First-principles data

Crystal & Space group & Case & Theory & Result \\
\hline
tetragonal Zn$_{3}$AgRh$_{2}$ & P4/mmm & neutral V$_\text{Rh}$ defect, 24 atoms per supercell & r2SCAN+SOC & density of states within about 0.4 eV of the Fermi level 0.289 states/eV per atom \\
tetragonal Au$_{2}$Nb$_{5}$ & I4/mmm & - & r2SCAN+SOC & density of states within about 0.4 eV of the Fermi level 0.879 states/eV per atom \\
HfPdAgAl & F-43m & Sn substituting for Al, 1 in 8 & vdW-DF2 & density of states within about 0.4 eV of the Fermi level 0.378 states/eV per atom \\
tetragonal AlMoTaTi & P4mm & Hf$_\text{Ta}$ defect, 1 of 8 replaced & HSE06 & density of states within about 0.4 eV of the Fermi level 0.398 states/eV per atom \\
tetragonal Ir$_{3}$Fe & P4/mmm & Lu$_\text{Ir}$ defect (site 1 of 2), 1 of 24 replaced & SOGGA & density of states within about 0.4 eV of the Fermi level 1.068 states/eV per atom; net spin moment of the cell 0.001 μB; largest spin moment on one atom 2.361 μB \\
hexagonal Cu$_{3}$Mg$_{2}$P & P6$_{3}$/mmc & - & r2SCAN+SOC & density of states within about 0.4 eV of the Fermi level 0.201 states/eV per atom \\
AgMnTiS4 & Imma & - & r2SCAN-L & density of states within about 0.4 eV of the Fermi level 0.407 states/eV per atom; largest spin moment on one atom 3.310 μB \\
orthorhombic SnGa$_{2}$In$_{2}$Ag$_{7}$ & Cmmm & Pt$_\text{Ag}$ defect (next to 8 Ag and 4 Sn), 1 of 14 replaced & PBEsol & density of states within about 0.4 eV of the Fermi level 0.311 states/eV per atom \\
orthorhombic La$_{4}$SbSeS$_{2}$ & Pmmm & - & N12 & density of states within about 0.4 eV of the Fermi level 0.867 states/eV per atom \\
hexagonal SnBa$_{3}$N & P6$_{3}$/mmc & neutral V$_\text{N}$ defect, 30 atoms per supercell & r2SCAN+rVV10 & density of states within about 0.4 eV of the Fermi level 0.710 states/eV per atom \\
RuFeCoGa & F-43m & - & PBEsol & density of states within about 0.4 eV of the Fermi level 0.797 states/eV per atom; spin polarisation near the Fermi level 23.61 %; shear modulus (Hill average) 87.98 GPa; Young's modulus (Hill average) 233.4 GPa; elastic constant C11 290.9 GPa; elastic constant C12 190.6 GPa \\
Fe3AlSi2 & P4/mmm & - & vdW-DF-cx & density of states within about 0.4 eV of the Fermi level 0.622 states/eV per atom \\